Calculated properties

Ge(110) with top-site H termination (one H per top Ge atom) and 4.4 Br per nm² substituted for H, removal of one surface atom as GeBr(g), 1.36 nm^2 surface supercell
functional: RPBE//r²SCAN+rVV10
remark: not checked against measurements; an upper bound
ΔE<sub>removal</sub> at the most favorable site found, with any ligands drawn from the surface: 2.66 eV